Simulation summary

[DFT (r2SCAN)] (001) orthorhombic ScNiSi₂ surface (Cmcm, No. 63), NSP calculation: work function = 4.4 eV
[DFT (r2SCAN)] CoPd5Si3 (Amm2), (010) surface: work function = 4.6 eV
[r2SCAN+rVV10] (112̄0) trigonal Cr₂Mn surface (P3̄m1, No. 164): work function = 4.8 eV
[DFT (r2SCAN)] (001) tetragonal Li₄Fe₃CoAs₄ surface (P4̄2m, No. 111): work function = 2.9 eV
[DFT (r2SCAN)] CrS (P63/mmc), (112) surface: work function = 4.3 eV
[DFT (r2SCAN)] MnFeCoGe (F-43m), (210) surface: work function = 4.2 eV
[r2SCAN+rVV10] Fe3Ge (I4/mmm), (100) surface: work function = 4.6 eV
[DFT (r2SCAN)] Y2PdAs2 (P63/mmc), (11-28) surface: work function = 3.6 eV
[DFT (r2SCAN)] (101) orthorhombic PrNiGe₃ surface (Cmmm, No. 65), NSP calculation: work function = 3.7 eV
[DFT (r2SCAN)] (113) tetragonal Fe₄CoPt₂Ga surface (P4/mmm, No. 123): work function = 4.6 eV
[DFT (r2SCAN)] (210) orthorhombic FeGa surface (Pnma, No. 62): work function = 4.4 eV
[DFT (r2SCAN)] VCo3Pd2 (C2/m), (001) surface: work function = 4.6 eV